Computed values

Ra2AuInO4 (P4/mmm, No. 123) / r2SCAN / E above hull: 0.0 meV per atom / cohesive energy: 4.54 eV per atom / mass per unit volume: 9.01 g/cm^3 / formation enthalpy with spin-orbit coupling: -2.026 eV per atom